## hexagonal Ca3Si5 (P-62m)
DFT-HSE06 results
calculated E_gap: 0.0 eV

## tetragonal TiPt6Pd (P4/mmm)
PET-OMAD-S (machine-learned potential) results
V/N: 15 Å³ per atom